Q: What does r2SCAN give for Ca6Mg7 (No. 166)?
A: The CIELAB lightness L* is 91, the CIELAB a* is 1, the b* (CIELAB color) is 10 and the C* (CIELAB color) is 10.